Calculations on one excess Ni atom in amorphous Si-rich silicon nitride (SiN) hydrogenated to 13 at.% H (net charge 0, mean of per-cell minimum-energy sites) with r2SCAN (remark: not checked against measurements; the glass is a bond-switching model; the glass settled further in some cells) yield an insertion energy relative to bulk Ni of 0.79 eV and a solution energy relative to a free Ni atom of -3.80 eV.

Calculations on a vacancy of O in wurtzite BeO in P63mc (net spin 0 μB at charge +2 and 1 μB at charge +1) with HSE06 (remark: such barriers missed their lab check, and real ones can be far lower) yield a classical activation energy for electron capture at charge +2, from the CC diagram of 2.17 eV, a Marcus barrier height for electron trapping at the defect with charge +2 of 1.49 eV, a ΔEb for hole capture, q = +1 (classical, from potential energy curves along the configuration coordinate) of 0.55 eV and an Eb (Marcus), hole capture, q = +1 of 0.48 eV.

With r2SCAN+rVV10//rev-vdW-DF2, we obtain for Mo(CH2CHCH2)Cp(CO)2 adsorbed on Mo(110) precovered with 9.1 O per nm² (slab area 1.75 × 10⁻¹⁴ cm² per cell) (remark: the same calculation in rev-vdW-DF2 missed its lab check on clean surfaces) a surface binding energy of the adsorbate, Eb (negative if bound) of -3.94 eV.

With PBEsol, we obtain for the Σ3 (111)[1-10] symmetric tilt grain boundary in L12 Al3Sc (stretched perpendicular to the GB plane at 0 K, in-plane lattice parameters fixed, bicrystal of 40 sites, 5.8 Å minimum width, GBs 12 Å apart, energy cutoff of 450 eV, strain measured from the undoped bicrystal length, tension taken as positive) a tensile stress at 18% strain of 14.7 GPa, a tensile stress at 19.5% strain of 14.9 GPa and a tensile stress at 20.25% strain of 12.9 GPa.

Calculations on the reaction SbH3(g) → SbH2* + H* (dissociative adsorption; SbH2 goes to the Ge adatom and H to the Ge rest atom) at an adatom and the nearest rest atom (bare Ge and bare Ge) on clean Ge(111)-2×2 adatom surface (slab model with a 1.66 nm² lateral cell) with r2SCAN+rVV10 (remark: this method missed its lab check on barriers; a barrierless path may exist; a lower path may exist) yield an Ea (relative to the adsorbed state) of 0.28 eV, a saddle-point energy relative to the separated reactants of -0.05 eV, a reverse activation energy of 1.28 eV and an energetic span of the reaction path (largest rise from any state to a later one) of 0.28 eV.

With HSE06 on r2SCAN geometries, we obtain for an In atom (bonded to 5 O; 2.96 Å from the defect) at interstitial H (charge -1; as a hydroxyl; nearest metals Zn at 2.3 Å, In at 2.6 Å, In at 2.6 Å, Zn at 2.9 Å and In at 3.0 Å) in amorphous In-Ga-Zn-O (In:Ga:Zn = 4:1:1) (remark: such values missed their lab check, which had only other elements; a learned potential made the glass; it may ionize in a larger cell; metals trap two of the electrons, and in HSE06 such forms are almost never as stable as charge +1) a ¹¹⁵In quadrupolar coupling constant C_Q of 286 MHz.

With RPBE//rev-vdW-DF2, we obtain for Rh(hfac)(CO)2 adsorbed on Rh(111) precovered with 11.4 Al per nm² (1.57 nm² cell, hfac: hexafluoroacetylacetonate) (remark: the same calculation in rev-vdW-DF2 missed its lab check on clean surfaces; the surface itself rearranges; it may split as it lands; the layer has a lower arrangement that the search missed; the search may have missed a lower arrangement of the layer) a surface binding energy of the adsorbate, Eb (negative if bound) of -3.27 eV.

With HSE06, we obtain for the Cd_Si defect in quartz (silicon(IV) oxide) in No. 154 (charge -1, spin 1/2, about C1 symmetry, nucleus: Si with 4 O at 1.57 to 1.64 Å, 4.13 Å from the atom with the most spin) a spin-up minus spin-down electron count in the atom's Voronoi cell of 0.000 electrons and a d-orbital spin population in the atom's PAW sphere of 0.001 electrons.

Calculations on the reaction Pt(CH3)2(CO)2* → Pt(CH3)(CO)2* + CH3* on Si-terminated PtSi(011) (axes b < a < c) precovered with 15.8 Si per nm² (slab area 1.58 × 10⁻¹⁴ cm² per cell) with harmonic transition-state theory on RPBE//rev-vdW-DF2 (remark: the surface itself rearranges; the barrier may be too high, as the path starts above the reactants' lowest state; the search may have missed a lower arrangement of the layer; may be too fast, as any rise to the separated fragments isn't counted) yield a log10 k_fwd (s⁻¹) at 200 °C of 3.4, a log10 k_fwd (s⁻¹) at 300 °C of 4.8 and a log10 k_fwd (s⁻¹) at 400 °C of 5.8.

Calculations on gas-phase ligand exchange between WHCl5 and SiH4 to form WH2Cl4 and SiH3Cl with ωB97X-D3(BJ) yield an entropy change of the reaction at 298 K and 1 bar of 14.7 J/(mol K) and a ΣZPE(products) − ΣZPE(reactants) of 3.4 kJ/mol.

With LAK on r2SCAN geometries, we obtain for an O atom (bonded to 2 In and 2 Zn at 1.98 to 2.27 Å) in a-InZnO (In:Zn = 1:1) (quenched sample no. 5, free of defects) (remark: such values missed their lab check; a learned potential made the glass) a ¹⁷O quadrupolar coupling constant C_Q of -1.82 MHz.

Calculations on the homogeneous gas reaction Ti(CH3)Cl3 + SiCl3 → Ti(CH3)Cl2 + SiCl4 (abstraction route) with ωB97M-V//ωB97X-D3(BJ) (remark: this method missed its lab check on transition metals' reaction enthalpies) yield a molar reaction enthalpy ΔrH at T = 298 K of -75.8 kJ/mol, a ΔG of reaction at 100 °C and 1 bar of -75.6 kJ/mol, a ΔG of reaction at 200 °C and 1 bar of -75.0 kJ/mol, a ΔG of reaction at 300 °C and 1 bar of -74.2 kJ/mol and a ΔG of reaction at 400 °C and 1 bar of -73.4 kJ/mol.

Calculations on an O atom (bonded to 3 Ga; 3.30 Å from the defect) at an O vacancy (charge 0; the missing O was bonded to 3 Ga and 1 Zn; nearest metals Ga at 1.4 Å, Ga at 1.8 Å, Zn at 2.6 Å, Ga at 2.8 Å and Ga at 3.5 Å) in a-GaZnO (Ga:Zn = 5:1) with LAK on r2SCAN geometries (remark: such values missed their lab check; a learned potential made the glass; includes a lasting rearrangement of the glass) yield a ¹⁷O quadrupolar coupling constant C_Q of 6.66 MHz.

Calculations on an In atom (with a share of the trapped electrons; neighbours O at 2.13, 2.25 and 2.27 Å; nearest metal Zn at 3.07 Å; 2.42 Å from the defect) at interstitial H (charge -1; as a hydroxyl; nearest metals In at 2.4 Å, Zn at 2.5 Å, Zn at 2.5 Å, In at 2.6 Å and Zn at 3.4 Å) in a-InZnO (In:Zn = 1:2) with r2SCAN (remark: not checked against measurements; a learned potential made the glass; it may ionize in a larger cell; metals trap two of the electrons, and in HSE06 such forms are almost never as stable as charge +1; without the cell's charged background, about 0.2 eV higher per unit of positive charge; with the core hole its sign may differ) yield an initial-state In 1s core-level binding energy shift relative to the In average in the defect-free film of 0.26 eV and an initial-state contribution to the In 1s binding energy shift, referenced to the same atom with no defect present of -0.54 eV.

Calculations on the Os_Ti defect in antiferrodistortive strontium titanium oxide (charge 0, spin 1, about C1 symmetry, nucleus: Ti with 6 O at 1.89 to 2.02 Å, 3.94 Å from the atom with the most spin) with HSE06 (remark: not checked against measurements; some of the distortion may be the host's own) yield a ⁴⁷Ti quadrupolar coupling constant of 8.09 MHz and an EFG asymmetry (Vxx − Vyy)/Vzz of 0.42.

With HSE06 on r2SCAN geometries, we obtain for an O atom (bonded to 3 In and 1 Zn; to 4 In and 1 Zn without the defect; 3.64 Å from the defect) at interstitial H (charge -1; as a hydroxyl; nearest metals Zn at 2.3 Å, Zn at 2.4 Å, In at 3.0 Å, Ga at 3.0 Å and In at 3.0 Å) in amorphous phase of InGaZnO4 (270 K/ps quench) (remark: such values missed their lab check; a learned potential made the glass; metals trap two of the electrons, and in HSE06 such forms are almost never as stable as charge +1) a ¹⁷O quadrupolar coupling constant C_Q of 4.42 MHz.

With transition-state theory on RPBE with r2SCAN+rVV10's prefactor, we obtain for an isolated Ir adatom on Ag(111) under 3% biaxial compressive strain (remark: not checked against measurements; functionals disagree on its spin) a per-path rate constant for hopping in the lowest-barrier direction at 25 °C of 3.6e+10 s⁻¹.

With harmonic transition-state theory on rev-vdW-DF2, we obtain for the elementary step CH3OH* → CH2OH* + H* on CH2CHCHCH2-covered Ru(0001) with 2.0 preadsorbed CH2CHCHCH2 per nm² (slab area 1.02 × 10⁻¹⁴ cm² per cell) (remark: this method missed its lab check on clean surfaces' barriers) a log10 k_fwd (s⁻¹) at 200 °C of 6.1, a log10 k_fwd (s⁻¹) at 300 °C of 7.2, a log10 k_fwd (s⁻¹) at 400 °C of 7.9 and a log10(k_rev/s⁻¹) at 300 °C, per site at unit coverages of 5.1.

With ωB97M-V/SMD//B3LYP-D4, we obtain for the attack of HF2⁻, accompanied by NH4⁺, that cleaves the Sn–O bond of Sn(OH)3-OSn(OH)3 (a molecular model of SnO2) in water (extra explicit H2O: 3, etchant: 1 mol/L, preassociated, pathway: metal binds incoming ligand first) (remark: this method missed its lab check; includes the metal's uptake of water; the metal may hold too few waters; forms with a further bridge, which can be much lower, were left out) a G_rel of the reactant complex (RC) at 25 °C, with the infinitely separated reactants set to zero of -87.9 kJ/mol, a ΔG at 25 °C from the separated reactants to the first transition state (Sn–F bond formation with hydrogen transfer) of -79.0 kJ/mol, a ΔG(INT1) at 25 °C relative to separated reactants (scissile bond intact, incoming non-water ligand coordinated to the metal) of -126.0 kJ/mol, a Gibbs free energy of TS2 (Sn–F bond formation) relative to the separated reactants at 25 °C of -88.2 kJ/mol, a relative Gibbs energy ΔG of INT2 (bond uncleaved, incoming non-water group bound to the metal, 25 °C, separated reactants as zero) of -149.9 kJ/mol and a Gibbs free energy of TS3 (Sn-O bond cleavage) relative to the separated reactants at 25 °C of -100.2 kJ/mol.

Calculations on the v_Si–P_Si center in 4H-carborundum (hk configuration on Si sites, total magnetic moment 2 μ_B for q = -1 and 1 μ_B for q = -2) with HISS + one-dimensional multiphonon theory with HSE06 coupling (remark: from an extrapolated curve; such values missed their lab check badly, and real capture can be far faster) yield a σn(T = 300 K) for direct multiphonon capture of an electron at a defect of charge -1 of 9.2e-21 cm².

Calculations on S on O's site in alpha-Al2O3 in R-3c (charge +1, spin 1/2, about C2 symmetry, nucleus: O with 4 Al at 1.84 to 2.06 Å, 2.74 Å from the atom with the most spin, mean of 2 alike) with PBEsol on HSE06 geometries (remark: this charge is never the stable one) yield a ¹⁷O hyperfine coupling (Axx + Ayy + Azz)/3 of -2.50 MHz, a ¹⁷O dipolar hyperfine coupling T (A∥ = a_iso + 2T) of -2.65 MHz, a CQ(¹⁷O) of 2.31 MHz and a spin-up minus spin-down electron count in the atom's Voronoi cell of 0.015 electrons.

Calculations on orthorhombic nickel trialuminide (NiAl3) in No. 62 (cementite structure with lattice parameters c < a < b, uniaxial tensile stress in the [100] direction, transverse stresses relaxed) with PBEsol (remark: the same calculation in r2SCAN missed its lab check) yield a theoretical tensile strength, taken at the first true-stress peak of 12.1 GPa.

Calculations on gaseous SnCl(NMe2) (name: chloro(dimethylamido)tin) with binary-encounter-Bethe (BEB) theory on G0W0 levels//ωB97X-D3(BJ) (remark: not checked against measurements) yield an electron energy at which the ionization cross section peaks of 66 eV.

With r2SCAN + one-dimensional multiphonon theory with HSE06 coupling, we obtain for the v_O–Y_Hf center in monoclinic hafnium dioxide (on O bonded to 3 Hf at 2.08 Å on average, magnetization 1 μB per cell at charge 0 and 0 μB per cell at charge -1) (remark: other routes probably dominate; depends on where the coupling is taken; such values missed their lab check badly, and real capture can be far faster) a σn(T = 300 K) for direct multiphonon capture of an electron at a defect of charge 0 of 2.9e-16 cm².